Calculated properties

According to rev-vdW-DF2, the reaction Ru(OH)* → RuO* + H* on Al/Ru-terminated RuAl(110) has an O–H distance in the transition state, breaking bond of 1.39 Å, a transition-state imaginary-mode wavenumber with immobile slab atoms, sign dropped of 1288 cm⁻¹, a net QTAIM charge on the adsorbate in the transition state of -0.70 e and a ZPE(TS) − ZPE(reactant state) of -0.15 eV.